When the (10-10) surface of NaIrS2 in P-3m1 (15.7 Å film) is calculated with DFT-r2SCAN, the E_vac − E_VBM is 4.68 eV. We ran rMS-RPBEl on a freestanding sheet of ordered NiSe₁.₅S₀.₅ and found that its E_vac − E_VBM is 4.93 eV. We ran DFT (LDA) on a freestanding sheet of ZrMoSe₄ in Cm (2 layers) (remark: doubtful) and found that its E_vac − E_VBM is 5.92 eV. We ran HISS+SOC on a (100) film of KLiS (about 13 Å thick, with Cs for the outermost K) and found that its E_vac − E_VBM is 4.31 eV. We ran r2SCAN+rVV10 on the (100) surface of CuMnBiSe3 in P21/m (15.1 Å film) (remark: not the ground state) and found that its E_vac − E_VBM is 4.44 eV. We ran r2SCAN+D3(BJ)-ATM on the (010) surface plane of CaTa₂O₆ in C2/m (7.6 Å film) and found that its E_vac − E_VBM is 6.77 eV. When a sheet of InGaSeTe is calculated with HISS (remark: doubtful), the E_vac − E_VBM is 5.67 eV. We ran DFT (LDA) on a neutral Ca vacancy (VCa) in a sheet of Sr₂CaI₆ (45-atom cell) and found that its E_vac − E_VBM is 6.45 eV. When the (11-20) surface plane of CaLaAsSe in R3m (12.8 Å film) is calculated with DFT-r2SCAN, the E_vac − E_VBM is 3.91 eV. We ran WC on the (11-20) surface plane of NaPdO₆I in P312 (10.3 Å film) and found that its E_vac − E_VBM is 6.25 eV. When a sheet of AsS2 is calculated with DFT-PBEsol, the E_vac − E_VBM is 5.52 eV. We ran HSE03 on the (110) surface plane of Ag₅Te₂Se in C2/c (8.7 Å film) and found that its E_vac − E_VBM is 5.54 eV. We ran DFT-HSE06 on the (010) surface plane of In₂GaP₂As in Cm (6.1 Å film) and found that its E_vac − E_VBM is 5.53 eV. When a sheet of Sb4Se3Te3 is calculated with r2SCAN+D4 (remark: doubtful), the E_vac − E_VBM is 5.33 eV. When a freestanding sheet of InGa₅Te₃Se₃ in Cm (1 layer) is calculated with vdW-DF-cx (remark: doubtful), the E_vac − E_VBM is 5.28 eV. We ran rev-vdW-DF2 on the (10-11) surface plane of SrBi₂O₆ in P6₃/mcm (8.8 Å film) and found that its E_vac − E_VBM is 7.49 eV.